Simulation summary

An ordered monolayer of the alkyne C10H18 (R-C≡CH → RCC* + ½ H2, R = octyl) on clean Pt(111) (packing density 4.28 molecules/nm², 2 per supercell) was studied in rev-vdW-DF2, where its number of gauche defects in the tails equals 0 per cell, its mean count of surface attachment bonds equals 4 per molecule and its mean d(C_mol–Pt_surf) equals 2.08 Å.
Within RPBE on r2SCAN geometries, solute Ni atoms in Nb<sub>4</sub>N<sub>3</sub> in I4/mmm (chemical potentials bounded by the elemental phases or spontaneous vacancy formation, competing compounds not considered) (remark: not checked against measurements; this route is in doubt) is found to have an activation energy for interstitial diffusion at equilibrium under Nb-rich conditions, referenced to the most stable site of 3.38 eV and an activation energy for interstitial diffusion at equilibrium under N-rich conditions, referenced to the most stable site of 4.49 eV.
amorphous SrTiO<sub>3</sub> with one added Rh atom (charge state +2, E<sub>F</sub> at midgap, averaged over the lowest-energy site of each cell) was studied in DD-PBE0 on r2SCAN geometries (remark: not checked against measurements; a learned potential made the glass), where its solution energy (atomic Rh reference) equals -3.39 eV.
The tungsten-lanthanum pair (W<sub>Hf</sub>–La<sub>Hf</sub>) in monoclinic HfO<sub>2</sub> in P2<sub>1</sub>/c (charge -2, spin 3/2, about C1 symmetry, nucleus: La with 7 O at 2.24 to 2.48 Å, part of the defect, 3.83 Å from the atom with the most spin) was studied in DD-PBE0 on HSE06 geometries, where its N↑ − N↓ in the atom's Voronoi cell equals 0.010 electrons.